Computed values

aqueous [Al(C2H4NO2)(H2O)4]²⁺, octahedral, singlet, ligand bound by 1 O on N and 1 carbonyl O, protonated at amide N; ligand, in any protonation state: acetohydroxamate
functional: B3LYP-D4/C-PCM with 12 explicit outer waters
mean bond length from Al to the ligand's O on N: 1.906 Å
mean bond length from Al to the ligand's carbonyl O: 1.931 Å
mean Al–O(H2O) bond length: 1.900 Å
number of solute–H···OH₂ hydrogen bonds to the outer waters: 9
number of H-bonds accepted by the solute from the outer waters: 3